{"formula": "Nb₂Ta₂CN₂", "sg": "Imm2", "xc": "SG4", "formation energy [eV per atom]": -0.96}
{"formula": "MgNbIrNi", "sg": "F-43m", "xc": "r2SCAN", "formation energy [eV per atom]": -0.37}